At the rev-vdW-DF2 level, a two-dimensional crystal of Sn₂BiSb₃Te₈ (Cm, no. 8) (thickness 1 layer) (remark: doubtful) shows a directionally averaged hole effective mass (harmonic mean) of 0.166 m_e.
According to LDA (VWN), InGaSSe (R3m, no. 160) has a directionally averaged hole effective mass (harmonic mean) of 0.228 m_e.
At the r2SCAN+D4 level, BiSbSTe2 (R3m) shows a directionally averaged hole effective mass (harmonic mean) of 0.135 m_e.
According to PBE, Hg₄ZnCdTe₆ (C2, no. 5) (remark: doubtful) has a directionally averaged hole effective mass (harmonic mean) of 0.499 m_e.
According to PBEsol, MgZnSc₄O₈ (F4̄3m, no. 216) has a directionally averaged hole effective mass (harmonic mean) of 1.057 m_e.
At the PBEsol level, Na₆Li₂HfO₆ (P1, no. 1) (remark: doubtful) shows a directionally averaged hole effective mass (harmonic mean) of 5.715 m_e.
At the PBEsol+D3 level, As₄S₄TeSe (Imm2, no. 44) (remark: doubtful: it relaxed to a cell whose proportions differ from the given one's by over 8%) shows a directionally averaged hole effective mass (harmonic mean) of 0.424 m_e and a mixing energy relative to As₂S₂Te and As₂S₂Se in the I41md structure of 3.717 meV/atom.
According to PBEsol, Sc₂In₂AlGaN₆ (Cm, no. 8) has a directionally averaged hole effective mass (harmonic mean) of 1.040 m_e and a mixing energy relative to ScInAlN₃ and ScInGaN₃ in the Cm structure of 1.031 meV/atom.
At the r2SCAN level, Cd₅S₃SeTe (R3m, no. 160) (remark: doubtful: the gap is so narrow that the bands may be inverted) shows a directionally averaged hole effective mass (harmonic mean) of 0.278 m_e.
According to LDA, SnSiO4 (I41md) has a directionally averaged hole effective mass (harmonic mean) of 1.378 m_e.
According to LDA, a two-dimensional crystal of ordered Sn₀.₅Ge₀.₅S (Pmc2₁, no. 26) (4L) has a directionally averaged hole effective mass (harmonic mean) of 0.405 m_e.
According to PBEsol, Ga₄Al₂P₃Sb₂As (Cm, no. 8) has a directionally averaged hole effective mass (harmonic mean) of 0.140 m_e.
At the PBE level, Ba2SrCaTi4O12 (I4/mmm) (remark: doubtful) shows a directionally averaged hole effective mass (harmonic mean) of 1.163 m_e.
At the PBE+D3 level, Mg₂CdZn₃O₆ (Cm, no. 8) (remark: doubtful) shows a directionally averaged hole effective mass (harmonic mean) of 0.629 m_e.
According to optB88-vdW, PdSeO₃ (P2₁/m, no. 11) has a directionally averaged hole effective mass (harmonic mean) of 2.116 m_e.
According to r2SCAN, ordered Hf₀.₂₅Zr₀.₇₅O₂ (I4̄2m, no. 121) (remark: doubtful) has a directionally averaged hole effective mass (harmonic mean) of 1.562 m_e.
According to RPBE, ordered Mg₀.₇₅Cd₀.₂₅O (P4̄3m, no. 215) (remark: doubtful) has a directionally averaged hole effective mass (harmonic mean) of 1.536 m_e.
According to r2SCAN, ordered InTe₀.₅Se₀.₅ (P6₃mc, no. 186) has a directionally averaged hole effective mass (harmonic mean) of 0.184 m_e.
According to r2SCAN, BaCdOSe (Pm, no. 6) has a directionally averaged hole effective mass (harmonic mean) of 0.504 m_e.
At the LDA level, RbH₂ZnOI₃ (Cc, no. 9) shows a directionally averaged hole effective mass (harmonic mean) of 0.865 m_e.
At the PBE+D3(BJ) level, Sc4Sb3AsSe8Te4 (R3m) shows a directionally averaged hole effective mass (harmonic mean) of 0.230 m_e and a mixing energy relative to ScSbSe₂Te and ScAsSe₂Te in the R3m structure of 0.454 meV/atom.
According to PBEsol, a two-dimensional crystal of TiPt₂S₂Se₄ has a directionally averaged hole effective mass (harmonic mean) of 0.336 m_e.
According to LDA, TiBr₂Cl₂ (C2, no. 5) (remark: doubtful) has a directionally averaged hole effective mass (harmonic mean) of 1.301 m_e.
At the r2SCAN+D4 level, In3GaTe2SeS (Cm) shows a directionally averaged hole effective mass (harmonic mean) of 0.237 m_e.